We ran HSE06 on interstitial fluorine adjacent to substitutional lanthanum on the hafnium site in monoclinic HfO2 [P21/c] and found that its metastable transition level above valence band (-1/-2) is 1.57 eV and its metastable transition level below conduction band (-1/-2) is 4.12 eV.